Computed values

orthorhombic CaCu<sub>2</sub>SiSe<sub>4</sub> in I222 was studied in r²SCAN, where its formation energy per atom equals -0.8 eV per atom. Within MACE-MPA-0 (machine-learned potential), trigonal VWAl in P3m1 is found to have an elastic tensor component C<sub>44</sub> of 59.58 GPa, a Voigt-Reuss-Hill Poisson ratio ν<sub>VRH</sub> of 0.341, a longitudinal wave velocity of the polycrystalline aggregate of 5.705 km s⁻¹, a S-wave velocity of the polycrystalline material of 2.801 km s⁻¹ and a Θ<sub>D</sub> (elastic) of 382.4 K. Within r²SCAN+SOC, orthorhombic YRhAuAg in Pmmm (remark: doubtful) is found to have a D(E) averaged from about 0.4 eV below to about 0.4 eV above E<sub>F</sub> of 0.193 states/eV per atom. The (100) surface of Fe3Co in P4/nmm (8.4 Å film) was studied in EV93, where its D(E) averaged from about 0.2 eV below to about 0.2 eV above E<sub>F</sub> equals 0.843 states/eV per atom, its spin polarization near the Fermi level equals -65.39 % and its maximum local spin moment equals 3.020 μ_B. rhombohedral LaY<sub>4</sub>Al<sub>2</sub> in R-3m was studied in r²SCAN, where its volume per atom equals 28 Å3/atom. Within HSE, substitutional Sn on the Ga site (Sn<sub>Ga</sub>) (site 4 of 7) in orthorhombic Ga<sub>7</sub>P<sub>3</sub>As<sub>4</sub> in Imm2 (substituted fraction x = 1/14) is found to have a substitution energy of 2.0 eV. A neutral Bi-on-Se antisite in ScBiSe in P4/nmm (24-atom cell, from the pure elements) was studied in MACE-MPA-0 (machine-learned potential), where its E<sub>form</sub> equals 2.1 eV. A neutral C interstitial (C<sub>i</sub>) in tetragonal WPtAl in I-4m2 (24-site supercell, all Δμ = 0 relative to the elemental phases) was studied in GGA-PBEsol, where its E<sub>form</sub> equals 1.2 eV. Cd substituting for Mg in MgLa2InN in P4/mmm (1 in 6) was studied in SevenNet-l3i5 (machine-learned potential), where its substitution energy equals 0.4 eV. Substitutional Ti on the vanadium site (Ti<sub>V</sub>) in spinel FeV<sub>2</sub>O<sub>4</sub> (substituted fraction x = 1/8) was studied in HSE (remark: doubtful: it includes the strain energy of another functional's geometry), where its substitution energy equals -1.0 eV. Within HSE, the (10-10) surface of La3IrPd2Sn3 in P-62m (19.6 Å film) is found to have a vacuum work function of 2.6 eV. Within PBEsol+DMFT, rhombohedral CuFeSb in R-3m is found to have a maximum dynamically screened moment of a d shell in the paramagnetic state of 1.069 μ_B and a maximum short-time (τ = 0) d-shell moment of 2.007 μ_B.